DFT results

DFT-LDA run on 1L-In₂O₃ (α-In₂Se₃ type), relaxed from a polar start, fourfold metal below and sixfold above (remark: not checked against measurements; another form is lower than the polar one) finished: E_VBM − E_vac (top side) = -8.266 eV, CBM vs. vacuum (top surface) = -7.939 eV